DFT results

When Tl2Cu2MnBr6 (space group C2/m) is calculated with r²SCAN+U+rVV10, the field gradient Vzz (Mn) is 2.17 ×10²¹ V/m², the field gradient's asymmetry (Mn) is 0.22, the quadrupole coupling size (Mn) is 17.3 MHz and the highest NQR line (Mn) is 5.16 MHz.